Calculated properties

Task: estimate the r2SCAN+rVV10 result for the band of the O-H stretch of OH bonded to Hf and Si (one mode per cell) at the reacting site before the step O-H* + (O)2HfCl2* → (O)3HfCl* + HCl (earlier: HfCl4 binds at O-H and loses Cl as HCl, then the grafted group loses Cl as HCl to another O-H) on a-SiO$_2$ (4.1 OH/nm²) (1.5 nm² cell) (remark: not checked against measurements; one small patch, and a learned potential made the glass).
Answer: IR intensity per cell with the field normal to the surface 55 km/mol

Q: What does rev-vdW-DF2 give for the band of the Si-Cl stretch of Cl bonded to Si (mixed with the motion of the slab's own bonds; one mode per cell) on Si(111) with each topmost Si atom capped by a single Cl (1.2 nm² cell) (remark: not checked against measurements)?
A: The IR intensity per cell with the field normal to the surface is 69 km/mol.